Calculated properties

When arsenic at the phosphorus position (site 2 of 3) in La₂Pd₃AuP₄ [C222, No. 21] (1 in every 12 substituted) is calculated with r2SCAN meta-GGA, the lattice constant a is 6.211 Å, the lattice constant b is 6.215 Å, the lattice constant c is 9.626 Å, the mean distance from the doped site to its 4 nearest neighbours is 2.512 Å and the change in volume per atom is 0.754 %.
We ran DFT-LDA on the FeCoSb₄ (110) surface [P2/m, No. 10] (5.6 Å slab) and found that its density of states within about 0.2 eV of the Fermi level is 0.626 states/eV per atom and its largest spin moment on one atom is 0.004 μB.
When rhenium at the nickel position in BaNiO₃ (barium nickelate) [P6₃mc, No. 186] (1 in every 6 substituted) is calculated with HSE06 hybrid DFT (remark: doubtful: the run may have ended in a false, metastable or unconverged electronic or spin state), the computed widest gap near the Fermi level is 1.418 eV and the computed gap between filled and empty levels is 0.000 eV.
When the (010) surface of ScAgF4 [P21/c] (5.2 Å film) is calculated with HSE06 hybrid DFT, the ionization energy is 7.97 eV.
We ran HSE06 hybrid DFT on hexagonal BaFeO₃ (remark: doubtful: the cells may differ in a second way, such as a distortion that only some of them made, so their differences needn't come from the stated change) and found that its density of states within about 0.4 eV of the Fermi level is 0.147 states/eV per atom, its spin polarisation near the Fermi level is 99.95 % and its largest spin moment on one atom is 4.001 μB.
We ran r2SCAN meta-GGA on aluminum at the cobalt position in MgLa₂Co₂ [P4/mbm, No. 127] (1 in every 12 substituted) (remark: doubtful) and found that its density of states within about 0.4 eV of the Fermi level is 0.957 states/eV per atom, its spin polarisation near the Fermi level is -27.87 %, its net spin moment of the cell is 7.959 μB and its largest spin moment on one atom is 1.642 μB.
When neutral antisite indium on the bismuth sublattice in Ag₄InBi [F-43m, No. 216] (24-atom supercell) is calculated with r2SCAN meta-GGA, the mean outward shift of the defect site's first shell of neighbours is -0.020 Å and the largest shift of a host atom is 0.024 Å.
When neutral antisite selenium on the hafnium sublattice in HfPtSe₂Te₂ [P-3m1, No. 164] (24 atoms per supercell, pure elements as reference) is calculated with MACE-MPA-0 (machine-learned potential) (remark: doubtful: it includes the strain energy of another functional's geometry), the defect formation energy is 3.45 eV.
We ran MS0 on the BeZn₂Te₃ (100) surface [Imm2, No. 44] (8.4 Å slab) and found that its ionization energy is 5.43 eV.
When the (11-20) surface of La4Au2Ag3 [P-3m1] (10.2 Å film) is calculated with MS-PBEl, the work function is 2.87 eV.
We ran GGA-PBEsol on InB₃N₄ [P3m1, No. 156] and found that its lowest optical phonon at the zone centre (negative if imaginary) is 112.7 cm⁻¹.
When the Co₄Ni₅ (100) surface [I4/mmm, No. 139] (7.4 Å slab) is calculated with DFT-LDA, the density of states within about 0.2 eV of the Fermi level is 1.325 states/eV per atom, the spin polarisation near the Fermi level is -74.97 % and the largest spin moment on one atom is 1.860 μB.
When barium at the strontium position (site 3 of 3) in Sr₅Au₄Ge [P4/mmm, No. 123] (1 in every 20 substituted) is calculated with r2SCAN meta-GGA, the lattice constant a is 3.801 Å, the lattice constant c is 19.38 Å, the mean distance from the doped site to its 8 nearest neighbours is 3.438 Å and the change in volume per atom is 0.757 %.
We ran MVS on the In₃P₂As (010) surface [Cc, No. 9] (12.6 Å slab) and found that its computed smallest direct gap is 2.011 eV.
When Ti₃Ru₂Pt [P4/mmm, No. 123] is calculated with HSE06 hybrid DFT, the density of states within about 0.2 eV of the Fermi level is 0.556 states/eV per atom.
When Sr₂Ca₂Pt₂Pd [R3m, No. 160] is calculated with GGA-PBEsol, the energy of formation is -0.65 eV/atom.